crystal	symmetry	case	theory	remark	result
cubic aluminum antimonide AlSb	F-43m	ruthenium substituting for aluminum (RuAl)	r2SCAN+rVV10 with HSE06 band edges	spin-orbit coupling matters here, and is left out; less sure for a partly filled d or f shell; a charge may not be stable	transition level above valence band (0/-1) 1.26 eV; transition level below conduction band (0/-1) 0.49 eV; transition level above valence band (-1/-2) 1.35 eV; transition level below conduction band (-1/-2) 0.41 eV
ZrO2	Pca21	Ta on Zr's site	r2SCAN with HSE06 band edges	spin-orbit coupling matters here, and is left out; less sure for a partly filled d or f shell; the host's gap may be too narrow; this method missed its lab check	transition level above valence band (+1/0) 4.64 eV; transition level below conduction band (+1/0) 0.86 eV; transition level above valence band (0/-1) 4.89 eV; transition level below conduction band (0/-1) 0.61 eV